DFT results

diamond cubic Si in Fd-3m, cubic, substitutional B, q = -1 by DFT (r2SCAN) (remark: such values missed their lab check; one k-point can split like atoms by about 0.3 eV; the frozen core may make Si's shifts 10 to 20% too large) → initial-state Si 2p core-level binding-energy shift relative to the perfect crystal, averaged over 4 atoms 2.1 Å from the defect center -0.32 eV, initial-state Si 2p core-level binding-energy shift relative to the perfect crystal, averaged over 12 atoms 3.8 Å from the defect center -0.31 eV
amorphous InGaZnO4 (cooled at 3 K/ps), O atom (bonded to 1 In, 2 Ga and 1 Zn; 3.48 Å from the defect) at interstitial H (charge +1; as a hydroxyl; nearest metals Zn at 2.4 Å, Zn at 2.4 Å, In at 2.5 Å, Ga at 2.6 Å and Ga at 2.9 Å) by LAK on r2SCAN geometries (remark: such values missed their lab check; a learned potential made the glass; includes a lasting rearrangement of the glass) → C_Q (e²qQ/h) of ¹⁷O 1.87 MHz
nitrogen incorporated in place of oxygen in an amorphous oxide of In, Ga and Zn in the atomic ratio 5:1:3, O position, pre-defect bond distances (Å): 1.99 (Zn), 2.08 (In), 2.12 (Zn), 2.19 (In), E_C − E_F = 0, ref. ½N₂ and ½O₂ by DFT (r2SCAN) (remark: a learned potential made the glass; not checked against measurements, and a related check on crystals missed; a single hole may be bound too weakly; one site in one model; may include the glass's own relaxation) → formation energy in charge state 0 4.42 eV
gas-phase ion-pair formation e⁻ + Zn(CH2Ph)Cl → Zn(CH2Ph)⁺ + Cl⁻ + e⁻ by PBE0-D3(BJ)//ωB97X-D3(BJ) (remark: not checked against measurements) → 0 K thermochemical limit for the reaction 7.64 eV
L12 TaIr₃ by r2SCAN with spin–orbit coupling + Boltzmann transport (remark: the same calculation in r2SCAN missed its lab check) → ρ_ph(295 K) 9.26 μΩ-cm, ρ_ph(373 K) 12.0 μΩ-cm, ρ_ph(673 K) 22.7 μΩ-cm
splitting of surface-bound H₂O into surface-bound OH and one hydrogen adatom on the (001) face of beta-Mo₂N terminated by molybdenum and nitrogen by optB88-vdW//rev-vdW-DF2 (remark: the same calculation in rev-vdW-DF2 missed its lab check) → E_a from the adsorbed reactant 0.57 eV, apparent activation energy relative to the gas-phase reactant -0.26 eV
hafnon (HfSiO₄), vacant Hf site, total magnetic moment 2 μB for q = +2 and 1 μB for q = +1, metastable configuration at q = +1 by DFT (r2SCAN) (remark: one charge would lose its carrier to a band; such values missed their lab check) → effective phonon energy at charge +2, +2/+1 configuration coordinate 29 meV, relaxation energy in charge state +1, from the equilibrium geometry of charge state +2 0.81 eV, dimensionless Huang–Rhys coupling constant S for the defect relaxing in charge state +1 from its charge +2 geometry 18, effective phonon energy at charge +1, +2/+1 configuration coordinate 35 meV, free-to-bound emission linewidth at 0 K (electron capture in charge state +2) 0.47 eV
Cu in Fm-3m, cubic, adsorbed atomic Se on the (111) surface, unreconstructed vicinal (557) surface with A-type steps (close-packed, square microfacet), terrace width 12.4 Å, one Se per 7.6 Å of step length, Se in the hcp hollow site at the terrace center, bound to 3 terrace Cu atoms by DFT (PBEsol) (remark: converged only to about 0.04 eV) → work function minus that of the bare surface 0.12 eV
amorphous indium gallium zinc oxide with an atomic ratio of In:Ga:Zn = 2:1:1, H atom (neighbours Ga at 1.78 Å (which has 2 O), Zn at 1.80 Å (3 O), In at 2.23 Å (5 O); nearest O at 2.67 and 2.79 Å) at an O vacancy holding one H (charge 0; as H on metal; the missing O was bonded to 1 In, 1 Ga and 1 Zn; nearest metals Zn at 2.0 Å, Ga at 2.2 Å, In at 2.2 Å, Ga at 3.0 Å and Zn at 3.5 Å) by LAK on r2SCAN geometries (remark: not checked against measurements; a learned potential made the glass; the structure isn't a minimum in HSE06; it may ionize in a larger cell; this form is never the stable one in HSE06) → isotropic part of the ¹H hyperfine tensor 77.4 MHz, A_min(¹H) (hyperfine principal value of smallest magnitude) 72.6 MHz, middle eigenvalue of the ¹H hyperfine matrix (ordered by magnitude) 72.7 MHz, largest-magnitude principal value of the ¹H hyperfine tensor 87.0 MHz
SiO₂-covered Si₃N₄, Si dangling bond (backed by three N) (charge -1; 6.9 Å into the amorphous Si3N4 from the interface; nearest its centre are Si at 0.0 Å, N at 1.8 Å and N at 1.9 Å) in a stack by PBEsol on HSE06 geometries (remark: atoms' shifts narrowly missed their lab check; one small model of the interface) → initial-state Si 2p XPS shift produced by the defect at a single atomic site 0.0 Å from its center -1.24 eV, initial-state N 1s XPS shift produced by the defect at a single atomic site 1.8 Å from its center -0.76 eV, initial-state N 1s BE shift due to the defect for the atom with the lower of 2 distinct values 1.9 Å from its center -1.06 eV, defect-induced N 1s core-level binding energy shift (initial-state approximation, single atom at 1.9 Å from the defect centre, higher-valued of 2 groups there) -0.81 eV, initial-state Si 2p XPS shift produced by the defect at a single atomic site 2.6 Å from its center -0.67 eV, initial-state N 1s XPS shift produced by the defect at a single atomic site 2.7 Å from its center -0.63 eV
gas-phase dissociative ionization e⁻ + Me2SO2 → CH3SO2CH2⁺ (rearranged) + H + 2 e⁻, parent molecule: dimethyl sulfone by B2GP-PLYP-D3(BJ)//ωB97X-D3(BJ) (remark: not checked against measurements) → 0 K thermochemical limit for the reaction 11.84 eV
gas-phase dissociation InMe(tBu)⁻ → InMe⁻ + tBu by ωB97M-V//ωB97X-D3(BJ) (remark: not checked against measurements) → 0 K dissociation energy 1.90 eV